Ti₃IrO (titanium iridium oxide) (I4/mcm, tetragonal)
functional: LDA
density of states within about 0.4 eV of the Fermi level: 0.842 states/eV per atom

Ca-Rh compound Ca₂Rh (I4/mcm, tetragonal), neutral Rh-site vacancy, supercell size: 24 atoms
functional: GGA-PBEsol
density of states within about 0.4 eV of the Fermi level: 0.578 states/eV per atom

V6SnGe (Pm-3)
functional: HSE06
density of states within about 0.4 eV of the Fermi level: 0.937 states/eV per atom

Mg-Sc-Hf-Zr compound Mg₄Sc₆HfZr (I4/mmm, tetragonal)
functional: r²SCAN
density of states within about 0.4 eV of the Fermi level: 0.999 states/eV per atom
shear modulus (Hill average): 35.86 GPa
Young's modulus (Hill average): 89.06 GPa
energy of mixing from Mg2Sc3Hf and Mg2Sc3Zr in the P4/mmm structure: 0.438 meV/atom
Poisson's ratio (Hill average): 0.242
longitudinal speed of sound in a polycrystal: 5.305 km/s

Ni₂CuTeS₅ (Cm, monoclinic)
functional: HSE06+D3(BJ)
density of states within about 0.4 eV of the Fermi level: 0.365 states/eV per atom

Hf2ZrSnSe8 (P2/m)
functional: HSE06+D3(BJ)
density of states within about 0.4 eV of the Fermi level: 0.110 states/eV per atom

Ba2SrPd4Bi3 (C222)
functional: HSE06
density of states within about 0.4 eV of the Fermi level: 0.374 states/eV per atom

Au₇CuIn₂Sb₂ (gold copper indium antimonide) (Fmmm, orthorhombic), Ag dopant on an Au site (6-fold site), 1 out of 14
functional: GGA-PBEsol
density of states within about 0.4 eV of the Fermi level: 0.379 states/eV per atom